LaMg2H7 (P41212): theory against experiment

Density. Calculations give 3.38 g/cm³ with r²SCANh and 3.38 g/cm³ with r2SCAN meta-GGA. Experiment gives 3.349 g/cm³.